Br1 Hg1 in I4/mmm, +0.8% axial strain in the [100] direction by r²SCAN+D3(BJ) → computed minimum direct energy gap 2.871 eV
C1 Ge4 Si5 in R3m, under uniaxial strain of +3% in the [11̄00] direction, other dimensions fixed by r2SCAN → density of electronic states g(E) within roughly 0.2 eV on either side of the Fermi level 0.044 states/eV per atom, strain energy 8.373 meV atom⁻¹, uniaxial stress (tension positive) 4.449 GPa
KNaH2Te2 in Pm, +3.6% uniaxial strain along [010] by WC → orientationally averaged effective hole mass (harmonic average) 0.533 m0, strain energy 0.591 meV atom⁻¹, uniaxial stress (tension positive) 0.041 GPa
Pb2 Ru2 Th1 in I4/mmm by r2SCAN → density of electronic states g(E) within roughly 0.2 eV on either side of the Fermi level 0.495 states/eV per atom